[HSE06] o-hafnium(IV) oxide (#29), fluorine-carbon pair (FO–CO), charge 0, spin 1/2, on the O site with 3 Hf at a mean 2.10 Å and the O site with 4 Hf at a mean 2.18 Å, about C1 symmetry, nucleus: O with 3 Hf at 2.01 to 2.17 Å, 2.82 Å from the atom with the most spin (remark: this charge is never the stable one; the electron may be partly the host's own): net p spin on the atom (in its PAW sphere) = 0.014 electrons